[rev-vdW-DF2] Hf(HN(CH3)2)(N(CH3)2)2Cp(NH) adsorbed on Hf/N-terminated HfN(100) (remark: some starts fell apart, so it may be short-lived): Hf-C bond length within the adsorbate = 2.64 Å, longest C-C bond length within the adsorbate = 1.44 Å